Calculated properties

Formula & Symmetry & Case & Functional & Shortest Ar-Ir distance [Å] & Shortest Ar-O distance [Å] & Distance of Ar from the nearest ideal O site (a vacated one) [Å] \\
\hline
IrO2 & P42/mnm & Ar trapped at a vacancy of O, Ar next to 3 Ir and 6 O & r²SCAN & 2.19 & 2.61 & 0.42 \\